First-principles data

Crystal; Case; Method; Remark; Stable charge state at the VBM of amorphous InGaZn4O7 [e]; Equilibrium charge state at E_F = E_C in a-InGaZn4O7 [e]
C on O's site with added H near the interface of amorphous HfO2 on amorphous InGaZn4O7; 0.2 Å into the amorphous HfO2 from interface 1; HSE06; "one site in one model; shallow levels aren't counted; the passivant doesn't stay bonded at the defect; includes a wider rearrangement of the stack"; 7; 5